First-principles data

Crystal  Case  Method  Remark  Migration energy for exchange with a neighbouring Ti vacancy [eV]  Vacancy-mechanism activation energy referenced to Ti self-diffusion, ΔE$_m$ − E$_b$ with E$_b$ positive for attraction [eV]
Y on Ti's site in amorphous TiSi  mean over sites  r2SCAN meta-GGA  not checked against measurements; a learned potential made the glass; some hops end in hardly any well; sites were chosen for an easy hop of the host's atom  0.78  -0.83
Ta on Ti's site in amorphous Ti35Al15N50  mean over sites  PBEsol on r²SCAN geometries  not checked against measurements; a learned potential made the glass; other atoms move most in some hops; some hops don't start from their lowest state; sites were chosen for an easy hop of the host's atom  0.65  0.00